Simulation summary

MoO$_{2}$Cl$_{2}$ (Fmm2)
functional: r²SCAN
electron Fröhlich coupling constant α: 1.83
Fröhlich polaron binding energy for electrons: 139.5 meV
ε$_{∞}$ (polaron model input): 3.75
ε$_{static}$ (polaron model input): 5.3
average energy of the polar LO modes: 74 meV